* amorphous SiO2 with 4.1 OH per nm², bis(ethylcyclopentadienyl)ruthenium adsorbed on a full inhibitor layer of butylphosphonic acid (bound by BuPO3H2 + OH* → PC4H10O3* + H2O; 3.4 per nm²), less one molecule per cell,, 1.45 nm² cell: transition-state theory on r²SCAN+rVV10 (remark: not checked against measurements; one patch of a glass that a learned potential made; the slab has a lower form; with estimated vibrations) log10 of the frequency factor for molecular desorption in s⁻¹ at 250 °C 18.2